DFT results

Crystal	Symmetry	System	Functional	Remark	Result
hexagonal YPd₂Si	P6₃/mmc	-	BLYP	doubtful: it includes the strain energy of another functional's geometry	ΔH_f -0.78 eV/atom
trigonal MnFe₂Ni	P3m1	(112̄0) surface plane, d_slab = 4.9 Å	HSE12s	-	calculated E_g 0.00 eV
tetragonal Sr₂RuNiSi₂	P4̄m2	-	r2SCAN+rVV10	-	calculated E_g 0.00 eV
hexagonal CuZnAs	P6₃mc	(112̄0) surface plane, d_slab = 4.1 Å	HSE06 hybrid DFT	-	CBM depth below vacuum 5.57 eV
orthorhombic Ba₂Y₂TeSe₃H₂	Fmmm	-	DFT (PBEsol)	-	electron effective mass 0.37 m_0
Pt₂S₃Se	-	2D sheet	optPBE-vdW	-	CBM depth below vacuum 4.69 eV
tetragonal Ce₄Cu₄O₄TeS₃	I4mm	-	SevenNet-0 (machine-learned potential)	-	isotropic shear modulus μ (Hill approximation) 28.66 GPa; aggregate Young's modulus Y (VRH) 76.36 GPa; highest Gamma-point phonon wavenumber of the calculated cell 425.9 cm⁻¹; energy relative to the composition-weighted average of CeCuOTe and CeCuOS in their P4/nmm forms 4.102 meV/atom; Poisson's ratio from the Hill-averaged bulk and shear moduli 0.332; longitudinal wave speed c_L in a polycrystal 4.099 km/s
tetragonal CsNa₂CuS₂	I4/mmm	(100) surface plane, d_slab = 7.4 Å	DFT (PBEsol)	doubtful: the cells may differ in a second way, such as a distortion that only some of them made, so their differences needn't come from the stated change	ionization potential 3.65 eV